Simulation summary

HfO2, tetragonal, S.G. P42/nmc, 37.5% of cation sites occupied by Sn, stress-free, one quasi-random Hf20Sn12O64 cell; r²SCAN+rVV10 (remark: the tetragonal cell is distorted, and is tetragonal only on average); ECN of Sn: 5.8; average first-shell bond length of Sn: 2.069 angstrom; ECN of Hf: 6.3; average first-shell bond length of Hf: 2.124 angstrom; ECN of O: 3.1; average first-shell bond length of O: 2.105 angstrom